{"compound": "amorphous SiO2 with 4.1 OH per nm²", "system": "intact adsorbed tBuOH, coverage 0.69 per nm²", "method": "r2SCAN on r2SCAN+rVV10 geometries", "remark": "one small patch, and a learned potential made the glass; the surface is metastable, as it has a lower form", "ΔVL on adsorption with respect to the adsorbate-free substrate [eV]": 0.12}
{"compound": "bare Ge(100), with buckled dimers (p(2×2))", "system": "intact adsorbed N2H4, coverage 0.78 per nm²", "method": "r2SCAN on r2SCAN+rVV10 geometries", "ΔVL on adsorption with respect to the adsorbate-free substrate [eV]": -0.46}
{"compound": "Si0.5Ge0.5(100)-(2×1), with one H on each dimer atom", "system": "adsorbed product of the step Si-H* + GaMe3 → Si-GaMe2* + CH4, coverage 0.82 per nm²", "method": "r2SCAN on r2SCAN+rVV10 geometries", "remark": "one random arrangement of the alloy; the product may have lower forms", "ΔVL on adsorption with respect to the adsorbate-free substrate [eV]": -0.23}
{"compound": "Si(110), with one H on each top Si atom", "system": "reacted H2O2 (split into 2 × OH (on Si)), coverage 0.80 per nm²", "method": "r2SCAN on r2SCAN+rVV10 geometries", "remark": "other products may be lower", "ΔVL on adsorption with respect to the adsorbate-free substrate [eV]": -0.27}